Crystal  Symmetry  System  Theory  Remark  Result
fluorinated β-phase Ga₂O₃(010) with 11.6 F per square nanometre  -  reaction Ga* + F* + SiI4(g) → GaI* + SiFI3(g) at a top Ga atom (originally bonded to 3 F and 2 O), 1.37 nm² cell  HSE06-D3(BJ)//r²SCAN+rVV10  not checked against measurements; the surface is metastable, as it has a lower form  reaction energy ΔE for taking up the ligand -1.38 eV
rutile SnO2  P42/mnm  N on O's site, charge +1, spin 1, about Cs symmetry, nucleus: O with 3 Sn at 2.07 to 2.08 Å, 2.73 Å from the atom with the most spin, mean of 2 alike  HSE06  this charge is never the stable one  ¹⁷O principal hyperfine coupling constant (smallest in magnitude) 0.49 MHz; ¹⁷O principal hyperfine coupling constant (middle by magnitude) 1.04 MHz; oxygen-17 hyperfine interaction tensor eigenvalue farthest from zero -16.4 MHz; core-polarisation term of the isotropic ¹⁷O HFCC 4.48 MHz
H-capped (001) face of silicon with 2×1 periodicity  -  band of the twist of BH2 bonded to two Ge (one mode per cell) at the reacting site after the step BH3(g) + H* → BH2* + H2(g) (at a surface Ge atom next to Ge), 2.4 nm² cell  r²SCAN+rVV10  the product may have lower forms  vibrational frequency in the harmonic approximation 682 cm-1; harmonic wavenumber with deuterium substituted for hydrogen 493 cm-1
amorphous In-Ga-Zn oxide (In:Ga:Zn = 3:1:1)  -  Ga atom (bonded to 5 O; to 4 O without the defect; 3.50 Å from the defect) at interstitial H (charge -1; as a hydroxyl; nearest metals In at 2.7 Å, In at 2.8 Å, In at 2.9 Å, In at 3.0 Å and Zn at 3.1 Å)  r2SCAN  not checked against measurements; a learned potential made the glass; metals trap two of the electrons, and in HSE06 such forms are almost never as stable as charge +1; includes a lasting rearrangement of the glass; without the cell's charged background, about 0.2 eV higher per unit of positive charge; with the core hole its sign may differ  initial-state Ga 1s binding energy relative to the average for gallium in the defect-free film 0.50 eV; initial-state Ga 1s core-level shift (CLS) from the same atom's binding energy in the pristine structure 0.11 eV
Si (Fd-3m) doped with 1.56 at.% substitutional Ge (7.7×10²⁰ cm⁻³)  -  periodic array of neutral dopants, at the undoped r2SCAN lattice, no spin-orbit coupling  TASK on r²SCAN geometries  not checked against measurements  impurity scattering potential for electrons (rms matrix element times cell volume) at q = 0.58 Å⁻¹ and 0.04 eV from the conduction band edge 16 eV Å³
dissociative (e,2e) ionization of gas-phase IrCl₂(OH) to OH⁺ and neutral IrCl₂  -  -  ωB97M-V//ωB97X-D3(BJ)  not checked against measurements; a ground state's spin is unsure  thermochemical onset at 0 K 15.45 eV
V_Si near the interface of Si₀.₅Ge₀.₅ grown pseudomorphically on Si(001)  -  0.7 Å into the Si0.5Ge0.5 from interface 1, at a site bonded to 2 Ge + 2 Si, Fermi level at the VBM of Si0.5Ge0.5, against Si  HISS  one site in one model; not checked against measurements  E_form(q = 0) 3.93 eV; E_form(q = -1) 4.36 eV; E_form(q = -2) 5.18 eV
AlH₂_ads on ruthenium (0001)  -  -  rev-vdW-DF2  -  total net Bader charge summed over the adsorbate atoms 0.78 e; ΔΦ (after minus before adsorption) at one adsorbate per 1.02 nm² 0.01 eV; highest harmonic wavenumber of the adsorbate 1881 cm-1
wurtzite Al₀.₆₇Sc₀.₃₃N with 8.33% Zn on the cation sublattice and 8.33% O on the anion sublattice  -  stress-free, one quasi-random Al28Sc16Zn4N44O4 cell  r²SCAN+rVV10  -  mean Z*_⊥(N), perpendicular to c -2.73 e; mean Born dynamical charge of N along [0001] or [001] (c axis) -2.94 e; mean Z*_⊥(O), perpendicular to c -2.47 e; mean Born dynamical charge of O along [0001] or [001] (c axis) -2.47 e
reduced-density amorphous InGaZnO₄ (ρ = 5.24 g cm⁻³)  -  Ga atom (bonded to 5 O; 3.73 Å from the defect) at interstitial H (charge +1; as a hydroxyl; nearest metals Ga at 2.4 Å, Ga at 2.5 Å, Ga at 2.5 Å, Ga at 2.6 Å and Zn at 2.8 Å)  HSE06 on r²SCAN geometries  such values missed their lab check; a learned potential made the glass  gallium-71 quadrupolar coupling C_Q -21.8 MHz
wurtzite Al0.67Sc0.33N with In on 16.7% of the cation sites  -  stress-free, one quasi-random Al24Sc16In8N48 cell, uniform polarization reversal through the layered hexagonal structure  r2SCAN  the same calculation in r2SCAN+rVV10 missed its lab check; real films switch at far lower fields  ideal coercive field from the steepest point of the switching energy profile, forward 16.5 MV/cm; homogeneous-switching coercive field from the path's steepest slope, backward 16.9 MV/cm
gaseous XeF4  -  name: xenon tetrafluoride  B2GP-PLYP-D3(BJ)//ωB97X-D3(BJ)  not checked against measurements  first vertical ionization energy 12.85 eV; adiabatic IE 12.66 eV; vertical electron affinity 1.42 eV; adiabatic EA 3.35 eV; vertical electron detachment energy of the anion 5.31 eV
CH₂C* on Si-terminated Mo₅Si₃(110)  -  -  optB88-vdW//rev-vdW-DF2  the same calculation in rev-vdW-DF2 missed its lab check  E_form using CH₄ gas and H₂ gas as references 1.94 eV
amorphous Al₂O₃ with 7.2 OH groups/nm²  -  O atom (bonded to H and C; donating an H bond to O) of intact adsorbed acetic acid, coverage 0.90 per nm²  PBEsol ΔSCF on r²SCAN+rVV10 geometries  not checked against measurements; one small patch, and a learned potential made the glass; the surface is metastable, as it has a lower form  O 1s binding energy shift relative to O bonded to H and C in gas-phase AcOH -1.09 eV
wurtzite-type AlN with magnesium substituted on 33.3% and vanadium on 16.7% of the cation sites  -  stress-free, one quasi-random Al24Mg16V8N48 cell  r²SCAN+rVV10  this method missed its lab check; functionals disagree widely  k_t^2 16.0 %
reaction Co(tmeda)Cl2* + SiI3* → Co(tmeda)Cl* + SiClI3* on Si-terminated CoSi2(111)  -  tmeda: tetramethylethylenediamine  r²SCAN+rVV10//rev-vdW-DF2  the same calculation in rev-vdW-DF2 missed its lab check; close to its periodic image, so may depend on the cell's size; the path may rise further; the barrier may be far too high, as the path may not begin at the reactant's lowest pose; only an estimate, as no saddle converged  activation energy E_a (reference: reactants adsorbed separately) 1.58 eV
amorphous In-Ga mixed oxide with a molar In-to-Ga ratio of 3:1  -  O atom (bonded to 2 In and 1 Ga; 3.10 Å from the defect) at an O vacancy holding two H (charge 0; as two H on metals; the missing O was bonded to 1 In and 2 Ga; nearest metals Ga at 1.8 Å, In at 2.2 Å, Ga at 2.5 Å, Ga at 2.9 Å and Ga at 3.5 Å)  r2SCAN  such values missed their lab check; a learned potential made the glass  NQCC C_Q for ¹⁷O -5.31 MHz; electric-field-gradient (EFG) asymmetry η 0.65
In single atom on pristine GaS monolayer, free-standing  -  -  RPBE on r²SCAN+rVV10 geometries  the same calculation in r2SCAN+rVV10 missed its lab check  binding strength at the deepest site, measured from the isolated atom (positive if bound) 0.41 eV; ΔE_TS for atom permeation, referenced to the gas-phase atom 3.19 eV
clean C54-TiSi₂(001)  -  reaction Hf(NEtMe)4 → C12H31HfN4* + H* (by C-H scission, with further changes of bonds; Hf(NEtMe)4 = tetrakis(ethylmethylamido)hafnium), 1.57 nm² cell, gas at 10 Pa  transition-state theory on rev-vdW-DF2//r²SCAN+rVV10  this method missed its lab check on sticking probabilities; assumes that the H is carried off; includes a rearrangement of the surface; other bonds change too; the slab has a lower form  lg(r_net / s⁻¹) per site, competing pathways excluded, T = 150 °C 0.7; lg(r_net / s⁻¹) per site, competing pathways excluded, T = 250 °C 2.8; lg(r_net / s⁻¹) per site, competing pathways excluded, T = 350 °C 3.8; lg(r_net / s⁻¹) per site, competing pathways excluded, T = 450 °C 4.0
parallel bilayer of BN midway between Ab Bc and Ab Ca stacking  -  under a vertical pressure of 8 GPa, sites lettered from the bottom, anions in capitals  HSE06-D3(BJ) on r²SCAN+rVV10 geometries  not checked against measurements; sensitive to the layer spacing, which this method didn't relax  energy (enthalpy) relative to Ab Bc stacking 13.56 meV per unit cell
γ-copper(I) chloride  -  -  optB88-vdW//rev-vdW-DF2  not checked against measurements; has imaginary modes  enthalpy of formation at 298 K from solid Cu and Cl₂ gas at 1 bar (harmonic approximation) -0.555 eV atom⁻¹
interstitial O near the interface of amorphous HfO2 on amorphous InGaZn4O7  -  1.9 Å into the amorphous HfO2 from interface 1, bonded to 2 Hf + 1 O at charge +2, bonded to 4 Hf at charge -2  HISS  one site in one model; the same calculation in HSE06 missed its lab check  effective Hubbard correlation energy U of the defect at charge 0 1.03 eV; effective Hubbard correlation energy U of the defect at charge -1 -0.77 eV
tungsten  Im3̄m  substitutional Se on the W site at the maximum of the generalized stacking fault energy (GSFE) curve for 1/2[111̄] slip on the (112) plane  RPBE on r²SCAN geometries  not checked against measurements  segregation energy at the site closest to the fault plane (negative = bound) -1.501 eV
fully passivated Ge(100)-2×1 with one OH on each dimer atom along one side of the row and one H on each along the other  -  band of the rock of CH3 bonded to C (mixed with the rock of CH3 bonded to N; the highest in wavenumber of 3 such; 4 modes per cell) at the reacting site after the step O-H* + Hf(NEtMe)4 → O-Hf(NEtMe)3* + HNEtMe, 1.3 nm² cell  PBEsol  not checked against measurements; the product may have lower forms  infrared intensity I_⊥ (per cell, field perpendicular to the surface plane) 5.6 km/mol